Simulation summary

Ga vacancy near the pseudomorphic Al0.5Ga0.5N/GaN(0001) interface, in Al0.5Ga0.5N, 4.1 Å from interface 1 (GaN (0001), Ga face, against Al0.5Ga0.5N), 4 N first neighbours
functional: HISS
remark: one site in one model; a metastable level in HSE06; a broken-symmetry spin state; the same calculation in HSE06 missed its lab check
defect transition level (+1/0) above EV of GaN: 1.40 eV

nitrogen-vacancy–sulfur complex near the interface of SiO2-capped polar GaN, at a depth of 1.3 Å in GaN, measured from interface 1 between its Ga face (0001) and SiO2
functional: HISS
remark: one site in one model; the same calculation in HSE06 missed its lab check
defect transition level (0/-1) above EV of GaN: 3.77 eV

an N vacancy with added H near the interface of Al2O3 on GaN(0001), 1.5 Å into the GaN from interface 1, the Ga face, (0001), of GaN against Al2O3
functional: hybrid DFT (HSE06)
remark: one site in one model; one charge is only metastable; the passivant doesn't stay bonded at the defect; includes a wider rearrangement of the stack; its depth differs with its charge; this method missed its lab check
defect transition level (+2/+1) above EV of GaN: 3.54 eV

V_N–F pair near the Al2SiO5/GaN(0001) heterointerface, at a depth of 0.8 Å in GaN, measured from interface 2 between its N face (000-1) and Al2SiO5
functional: DFT (r2SCAN)
remark: one site in one model; includes a wider rearrangement of the stack; its depth differs with its charge; the same calculation in HSE06 missed its lab check
defect transition level (+2/0) above EV of GaN: 2.01 eV

N vacancy with added OH near the interface of Si3N4 on the polar faces of GaN, at a depth of 1.4 Å in GaN, measured from interface 1 between its Ga face (0001) and Si3N4
functional: DFT (r2SCAN)
remark: one site in one model; the passivant doesn't stay bonded at the defect; includes a wider rearrangement of the stack; the same calculation in HSE06 missed its lab check
defect transition level (+2/0) above EV of GaN: 1.25 eV

Ga vacancy near the pseudomorphic Al0.25Ga0.75N/GaN(0001) interface, 6.2 Å into the GaN from interface 1 (Ga-face (0001) GaN against Al0.25Ga0.75N), site bonded to 4 N
functional: HISS
remark: one site in one model; the defect moves or rebonds away from this site; the same calculation in HSE06 missed its lab check
defect transition level (+4/+3) above EV of GaN: 0.69 eV
defect transition level (+3/0) above EV of GaN: 1.01 eV

a Ga vacancy near the interface of HfO2 on GaN(0001), 3.5 Å into the GaN from interface 1, the Ga face, (0001), of GaN against HfO2, at a site bonded to 4 N
functional: HISS
remark: one site in one model; a metastable level in HSE06; the defect moves or rebonds away from this site; includes a wider rearrangement of the stack; the same calculation in HSE06 missed its lab check
defect transition level (+2/+1) above EV of GaN: 2.61 eV
defect transition level (+2/-1) above EV of GaN: 1.96 eV